Task: estimate the r2SCAN+rVV10 result for wurtzite AlN with Mg on 25% of the cation sites and Ta on 12.5% of the cation sites ((0001) film at -2% biaxial strain, one quasi-random Al30Mg12Ta6N48 cell).
Answer: effective coordination number around Al 3.9, mean bond length at Al sites 1.882 angstrom, effective coordination number around Ta 3.9, mean bond length at Ta sites 1.937 angstrom, effective coordination number around Mg 3.9 and mean bond length at Mg sites 2.024 angstrom